Calculated properties

formula	case	functional	remark	result
low-density non-crystalline InGaZnO4 (mass density 5.24 g/cm³)	Ga atom (with a share of the trapped electrons; neighbours O at 1.87, 1.87 and 1.93 Å; nearest metal Zn at 2.32 Å; 3.42 Å from the defect) at an O vacancy holding one H (charge -1; as H on metal; the missing O was bonded to 1 In and 2 Zn; nearest metals Zn at 1.9 Å, In at 2.4 Å, Zn at 2.8 Å, Ga at 3.2 Å and Ga at 3.4 Å)	r2SCAN	such values missed their lab check; a learned potential made the glass; metals trap two of the electrons, and in HSE06 such forms are almost never as stable as charge +1	quadrupole interaction constant C_Q of the ⁷¹Ga nucleus -22.2 MHz; asymmetry η_Q of the quadrupole coupling tensor 0.81
Ga2O3 (amorphous)	Ga atom (bonded to 4 O; 3.82 Å from the defect) at interstitial H (charge -1; as a hydroxyl; nearest metals Ga at 2.4 Å, Ga at 2.4 Å, Ga at 2.8 Å, Ga at 3.0 Å and Ga at 3.3 Å)	r2SCAN	such values missed their lab check; a learned potential made the glass; metals trap two of the electrons, and in HSE06 such forms are almost never as stable as charge +1; includes a lasting rearrangement of the glass	quadrupole interaction constant C_Q of the ⁷¹Ga nucleus -21.1 MHz; asymmetry η_Q of the quadrupole coupling tensor 0.22
a-Ga-Zn-O (cation ratio Ga:Zn = 1:5)	Ga atom (bonded to 4 O; 2.97 Å from the defect) at an O vacancy holding one H (charge +1; as H on metal; the missing O was bonded to 4 Zn; nearest metals Zn at 1.7 Å, Zn at 2.1 Å, Zn at 2.7 Å, Zn at 2.7 Å and Ga at 3.2 Å)	LAK on r2SCAN geometries	such values missed their lab check; a learned potential made the glass; the sign means little, as η is near 1	quadrupole interaction constant C_Q of the ⁷¹Ga nucleus 17.5 MHz
amorphous Ga-Zn oxide (Ga:Zn = 2:1)	Ga atom (bonded to 4 O; 3.90 Å from the defect) at interstitial H (charge -1; as a hydroxyl; nearest metals Ga at 2.5 Å, Ga at 2.5 Å, Zn at 2.9 Å, Ga at 3.0 Å and Ga at 3.2 Å)	r2SCAN	such values missed their lab check; a learned potential made the glass; metals trap two of the electrons, and in HSE06 such forms are almost never as stable as charge +1; includes a lasting rearrangement of the glass	quadrupole interaction constant C_Q of the ⁷¹Ga nucleus 23.9 MHz; asymmetry η_Q of the quadrupole coupling tensor 0.71
amorphous InGaZnO_x (In/Ga/Zn molar ratio 1/3/2)	Ga atom (bonded to 4 O at 1.81 to 1.89 Å) (the higher in coupling of 2 such), defect-free, quenched sample 7	r2SCAN with semicore states	such values missed their lab check; a learned potential made the glass; the sign means little, as η is near 1	quadrupole interaction constant C_Q of the ⁷¹Ga nucleus 15.2 MHz
amorphous InGaZnO_x (In/Ga/Zn molar ratio 1/2/1)	Ga atom (bonded to 5 O; 3.82 Å from the defect) at interstitial H (charge +1; as a hydroxyl; nearest metals Ga at 2.4 Å, Ga at 2.4 Å, Ga at 2.7 Å, Ga at 2.8 Å and Ga at 3.2 Å)	LAK on r2SCAN geometries	such values missed their lab check; a learned potential made the glass; includes a lasting rearrangement of the glass	quadrupole interaction constant C_Q of the ⁷¹Ga nucleus 16.8 MHz
amorphous InGaZnO_x (In/Ga/Zn molar ratio 1/4/1)	Ga atom (bonded to 4 O; 2.39 Å from the defect) at interstitial H (charge -1; as a hydroxyl; nearest metals Ga at 2.4 Å, Zn at 2.5 Å, Zn at 2.5 Å, Ga at 2.8 Å and In at 3.0 Å)	HSE06 on r2SCAN geometries	such values missed their lab check; a learned potential made the glass; it may ionize in a larger cell; metals trap two of the electrons, and in HSE06 such forms are almost never as stable as charge +1	quadrupole interaction constant C_Q of the ⁷¹Ga nucleus 12.5 MHz
a-In-Ga-O (cation ratio In:Ga = 1:5)	Ga atom (bonded to 5 O; 3.79 Å from the defect) at an O vacancy (charge +2; the missing O was bonded to 3 Ga; nearest metals Ga at 2.1 Å, Ga at 2.6 Å, Ga at 2.7 Å, Ga at 3.1 Å and Ga at 3.4 Å)	LAK on r2SCAN geometries	such values missed their lab check; a learned potential made the glass; includes a lasting rearrangement of the glass	quadrupole interaction constant C_Q of the ⁷¹Ga nucleus -12.7 MHz
amorphous InGaZnO_x (In/Ga/Zn molar ratio 2/1/1)	Ga atom (neighbours O at 1.82, 1.85 and 1.92 Å; H at 1.61 Å; nearest metal Zn at 2.79 Å; 1.61 Å from the defect) at an O vacancy holding one H (charge +1; as H on metal; the missing O was bonded to 1 Ga and 2 Zn; nearest metals Ga at 1.9 Å, Zn at 2.0 Å, Zn at 2.8 Å, Zn at 3.0 Å and Zn at 3.3 Å)	LAK on r2SCAN geometries	such values missed their lab check; a learned potential made the glass	quadrupole interaction constant C_Q of the ⁷¹Ga nucleus 18.6 MHz; asymmetry η_Q of the quadrupole coupling tensor 0.17
amorphous InGaZnO_x (In/Ga/Zn molar ratio 1/1/2)	Ga atom (bonded to 5 O; 3.97 Å from the defect) at an O vacancy (charge +2; the missing O was bonded to 1 In, 1 Ga and 2 Zn; nearest metals Zn at 1.7 Å, In at 2.3 Å, Ga at 2.5 Å, Zn at 3.1 Å and Zn at 3.3 Å)	LAK on r2SCAN geometries	such values missed their lab check; a learned potential made the glass; includes a lasting rearrangement of the glass	quadrupole interaction constant C_Q of the ⁷¹Ga nucleus -11.1 MHz
amorphous InGaZnO_x (In/Ga/Zn molar ratio 1/3/6)	Ga atom (bonded to 4 O; 3.94 Å from the defect) at an O vacancy (charge +2; the missing O was bonded to 1 Ga and 3 Zn; nearest metals Zn at 1.9 Å, Zn at 2.4 Å, Ga at 2.8 Å, Zn at 3.0 Å and Zn at 3.1 Å)	HSE06 on r2SCAN geometries	such values missed their lab check; a learned potential made the glass	quadrupole interaction constant C_Q of the ⁷¹Ga nucleus 15.3 MHz
a-In-Ga-O (cation ratio In:Ga = 1:2)	Ga atom (bonded to 4 O at 1.82 to 1.87 Å) (the lower in coupling of 2 such), defect-free, quenched sample 2	HSE06 on r2SCAN geometries	such values missed their lab check; a learned potential made the glass; the sign means little, as η is near 1	quadrupole interaction constant C_Q of the ⁷¹Ga nucleus -18.6 MHz
amorphous InGaZnO_x (In/Ga/Zn molar ratio 3/1/1)	Ga atom (bonded to 4 O; 3.76 Å from the defect) at an O vacancy (charge +2; the missing O was bonded to 2 In and 2 Zn; nearest metals Zn at 2.2 Å, Zn at 2.7 Å, In at 2.9 Å, Ga at 3.1 Å and Ga at 3.1 Å)	HSE06 on r2SCAN geometries	such values missed their lab check; a learned potential made the glass	quadrupole interaction constant C_Q of the ⁷¹Ga nucleus 23.8 MHz
a-Ga-Zn-O (cation ratio Ga:Zn = 5:1)	Ga atom (bonded to 4 O at 1.82 to 1.90 Å), defect-free, quenched sample 2	LAK on r2SCAN geometries	such values missed their lab check; a learned potential made the glass	quadrupole interaction constant C_Q of the ⁷¹Ga nucleus -23.1 MHz
a-Ga-Zn-O (cation ratio Ga:Zn = 1:2)	Ga atom (bonded to 4 O; 3.49 Å from the defect) at an O vacancy holding one H (charge +1; as H on metal; the missing O was bonded to 1 Ga and 3 Zn; nearest metals Ga at 1.8 Å, Zn at 1.9 Å, Zn at 2.4 Å, Zn at 3.0 Å and Zn at 3.2 Å)	LAK on r2SCAN geometries	such values missed their lab check; a learned potential made the glass	quadrupole interaction constant C_Q of the ⁷¹Ga nucleus 21.0 MHz
amorphous InGaZnO_x (In/Ga/Zn molar ratio 2/1/2)	Ga atom (neighbours O at 1.86, 1.89 and 1.90 Å; H at 1.53 Å; nearest metal In at 2.96 Å; 1.53 Å from the defect) at an O vacancy holding two H (charge 0; as two H on metals; the missing O was bonded to 3 In and 1 Ga; nearest metals Ga at 1.9 Å, In at 2.3 Å, In at 2.6 Å, In at 2.6 Å and Ga at 3.3 Å)	HSE06 on r2SCAN geometries	such values missed their lab check; a learned potential made the glass	quadrupole interaction constant C_Q of the ⁷¹Ga nucleus -24.9 MHz; asymmetry η_Q of the quadrupole coupling tensor 0.25
amorphous InGaZnO_x (In/Ga/Zn molar ratio 4/2/3)	Ga atom (bonded to 4 O; 3.08 Å from the defect) at interstitial H (charge -1; as a hydroxyl; nearest metals Zn at 2.5 Å, In at 2.7 Å, In at 2.7 Å, In at 2.9 Å and Ga at 3.1 Å)	HSE06 on r2SCAN geometries	such values missed their lab check; a learned potential made the glass; it may ionize in a larger cell; metals trap two of the electrons, and in HSE06 such forms are almost never as stable as charge +1	quadrupole interaction constant C_Q of the ⁷¹Ga nucleus -24.8 MHz
a-In-Ga-O (cation ratio In:Ga = 3:1)	Ga atom (bonded to 4 O; 3.16 Å from the defect) at an O vacancy holding two H (charge 0; as two H on metals; the missing O was bonded to 2 In and 2 Ga; nearest metals Ga at 2.1 Å, In at 2.1 Å, Ga at 2.2 Å, In at 2.5 Å and Ga at 3.3 Å)	r2SCAN	such values missed their lab check; a learned potential made the glass; the sign means little, as η is near 1	quadrupole interaction constant C_Q of the ⁷¹Ga nucleus -12.4 MHz; asymmetry η_Q of the quadrupole coupling tensor 0.93
a-In-Ga-O (cation ratio In:Ga = 1:1)	Ga atom (bonded to 4 O; 2.74 Å from the defect) at interstitial H (charge -1; as H on metal; nearest metals In at 1.8 Å, Ga at 2.7 Å, In at 2.8 Å, Ga at 2.9 Å and Ga at 3.1 Å)	r2SCAN	such values missed their lab check; a learned potential made the glass; usually not the lowest form at this charge	quadrupole interaction constant C_Q of the ⁷¹Ga nucleus -17.8 MHz; asymmetry η_Q of the quadrupole coupling tensor 0.72
amorphous InGaZnO_x (In/Ga/Zn molar ratio 2/2/1)	Ga atom (bonded to 4 O at 1.82 to 1.93 Å), defect-free, quenched sample 2	r2SCAN	such values missed their lab check; a learned potential made the glass	quadrupole interaction constant C_Q of the ⁷¹Ga nucleus -17.3 MHz; asymmetry η_Q of the quadrupole coupling tensor 0.45